formula  symmetry  case  functional  result
In1 Sb1 Sn1  P3m1, No. 156  Cu interstitial ($\mathrm{Cu_{i}}$)  r2SCAN+rVV10  E$_{b}$ of one added Cu atom -0.43 eV; relaxation volume of one Cu interstitial 5.7 Å^3; change in total magnetic moment of the cell on adding one Cu atom 0.00 μB
CuZn3InS5  P1  -  HSE06  calculated electronic band gap 2.2 eV
Sr2Al3  Fdd2  -  r2SCAN  density ρ 3.05 g cm⁻³; energy relative to the most stable decomposition products 64 meV/atom; cohesive energy 3.10 eV per atom; density of states at the Fermi level 0.65 per eV per atom
Sr16Y7InTa8O48  I4/m  -  r2SCAN  E$_{form}$ -3.4 eV per atom